ωB97X-D3(BJ) gives gaseous CuF(hfac) (name: fluoro(hexafluoroacetylacetonato)copper) a Cu-F distance (center to ligand) of 1.748 Å, a shortest Cu-O distance (center to ligand) of 1.868 Å, a longest Cu-O distance (center to ligand) of 1.920 Å, a smallest F-Cu-O angle of 110 degrees, a largest F-Cu-O angle of 155 degrees and a O-Cu-O angle of 95 degrees.